[RPA@PBEsol] Fe2Si in P-3m1, NM calculation (remark: doubtful: it includes the strain energy of another functional's geometry): relative energy vs. the run started from ferromagnetic order = 209.3 meV per Fe atom
[mBEEF] FeSbO4 in I41md, NM calculation (remark: doubtful: it includes the strain energy of another functional's geometry): relative energy vs. the run started from ferromagnetic order = 303.0 meV per Fe atom
[r2SCAN] Fe5Pt4 in I4/mmm, AFM stacking of FM (001) layers (remark: doubtful: it includes the strain energy of another functional's geometry): relative energy vs. the run started from ferromagnetic order = 265.3 meV per Fe atom
[r2SCAN] La2Fe2O3S2 in I4/mmm, AFM stacking of FM (101) layers (remark: doubtful: it includes the strain energy of another functional's geometry): relative energy vs. the run started from ferromagnetic order = 48.01 meV per Fe atom